N on O's site next to N on O's site in bixbyite In2O3 (Ia-3) (in its lowest form at each charge) was studied in r2SCAN meta-GGA (remark: the supercell may bias an open shell's anisotropy; not checked against measurements), where its lowest principal value of the elastic dipole (positive if it expands the crystal) (charge +2, Fermi level at the valence band top) equals 3.3 eV, its middle principal value of the elastic dipole (positive if it expands the crystal) (charge +2, Fermi level at the valence band top) equals 7.9 eV and its highest principal value of the elastic dipole (positive if it expands the crystal) (charge +2, Fermi level at the valence band top) equals 13.3 eV.
Within HSE06 hybrid DFT, P at the N position complexed with interstitial N in alpha-GaN (lowest-energy configuration for each charge state) (remark: not checked against measurements) is found to have a lowest principal value of the elastic dipole (positive if it expands the crystal) (charge +1, Fermi level at the valence band top) of 10.9 eV, a middle principal value of the elastic dipole (positive if it expands the crystal) (charge +1, Fermi level at the valence band top) of 20.8 eV and a highest principal value of the elastic dipole (positive if it expands the crystal) (charge +1, Fermi level at the valence band top) of 36.4 eV.
Within r2SCAN meta-GGA, interstitial O next to interstitial O in diamond-cubic Ge (Fd-3m) (in its lowest form at each charge) is found to have a lowest principal value of the elastic dipole (positive if it expands the crystal) (charge 0) of 5.3 eV, a middle principal value of the elastic dipole (positive if it expands the crystal) (charge 0) of 9.8 eV and a highest principal value of the elastic dipole (positive if it expands the crystal) (charge 0) of 14.7 eV.
Within HSEsol, a vacancy of O next to a vacancy of Zn in wurtzite ZnO (P63mc) (in its lowest form at each charge) (remark: not checked against measurements) is found to have a lowest principal value of the elastic dipole (positive if it expands the crystal) (charge 0) of 7.0 eV, a middle principal value of the elastic dipole (positive if it expands the crystal) (charge 0) of 8.2 eV and a highest principal value of the elastic dipole (positive if it expands the crystal) (charge 0) of 8.5 eV.
Within RPBE, a substitutional Re dopant in hcp Ru (remark: the same calculation in PBEsol missed its lab check) is found to have a lowest principal value of the elastic dipole (positive if it expands the crystal) of 1.8 eV, a middle principal value of the elastic dipole (positive if it expands the crystal) of 1.8 eV and a highest principal value of the elastic dipole (positive if it expands the crystal) of 2.2 eV.
F at the O position in monoclinic ZrO2 (lowest-energy configuration for each charge state) was studied in r2SCAN meta-GGA (remark: not checked against measurements), where its lowest principal value of the elastic dipole (positive if it expands the crystal) (charge +1, Fermi level at the valence band top) equals -3.2 eV, its middle principal value of the elastic dipole (positive if it expands the crystal) (charge +1, Fermi level at the valence band top) equals 1.2 eV and its highest principal value of the elastic dipole (positive if it expands the crystal) (charge +1, Fermi level at the valence band top) equals 2.8 eV.
An As-on-In antisite defect in CuAu-type InGaAs2 (atomically ordered alloy, global-minimum geometry for each charge state q) was studied in DD-r2SCAN (remark: not checked against measurements), where its lowest principal value of the elastic dipole (positive if it expands the crystal) (charge +1, Fermi level at the valence band top) equals -2.3 eV, its middle principal value of the elastic dipole (positive if it expands the crystal) (charge +1, Fermi level at the valence band top) equals 0.3 eV and its highest principal value of the elastic dipole (positive if it expands the crystal) (charge +1, Fermi level at the valence band top) equals 0.3 eV.
Within HSE06 hybrid DFT, W at the Sn position in rutile SnO2 (lowest-energy configuration for each charge state) (remark: the supercell may bias an open shell's anisotropy; not checked against measurements) is found to have a lowest principal value of the elastic dipole (positive if it expands the crystal) (charge +1, Fermi level at the valence band top) of -6.5 eV, a middle principal value of the elastic dipole (positive if it expands the crystal) (charge +1, Fermi level at the valence band top) of -4.5 eV and a highest principal value of the elastic dipole (positive if it expands the crystal) (charge +1, Fermi level at the valence band top) of -2.4 eV.
F on O's site next to N on O's site in HfZrO4 (Pc) (an ordered alloy, in its lowest form at each charge) was studied in r2SCAN meta-GGA (remark: not checked against measurements), where its lowest principal value of the elastic dipole (positive if it expands the crystal) (charge +2, Fermi level at the valence band top) equals 4.3 eV, its middle principal value of the elastic dipole (positive if it expands the crystal) (charge +2, Fermi level at the valence band top) equals 8.0 eV and its highest principal value of the elastic dipole (positive if it expands the crystal) (charge +2, Fermi level at the valence band top) equals 11.0 eV.
Within DD-r2SCAN, Zr at the Al position complexed with a N monovacancy in wurtzite AlN (lowest-energy configuration for each charge state) (remark: not checked against measurements) is found to have a lowest principal value of the elastic dipole (positive if it expands the crystal) (charge 0) of 5.1 eV, a middle principal value of the elastic dipole (positive if it expands the crystal) (charge 0) of 8.2 eV and a highest principal value of the elastic dipole (positive if it expands the crystal) (charge 0) of 13.7 eV.
Within HSE06 hybrid DFT, a P monovacancy in zinc-blende InP (F-43m, cubic) (lowest-energy configuration for each charge state) is found to have a lowest principal value of the elastic dipole (positive if it expands the crystal) (charge +1, Fermi level at the valence band top) of -7.8 eV, a middle principal value of the elastic dipole (positive if it expands the crystal) (charge +1, Fermi level at the valence band top) of -1.7 eV and a highest principal value of the elastic dipole (positive if it expands the crystal) (charge +1, Fermi level at the valence band top) of -0.2 eV.
S at the O position in quartz (SiO2) (P3_221, trigonal) (lowest-energy configuration for each charge state) was studied in r2SCAN meta-GGA (remark: not checked against measurements), where its lowest principal value of the elastic dipole (positive if it expands the crystal) (charge 0) equals 1.5 eV, its middle principal value of the elastic dipole (positive if it expands the crystal) (charge 0) equals 3.2 eV and its highest principal value of the elastic dipole (positive if it expands the crystal) (charge 0) equals 9.5 eV.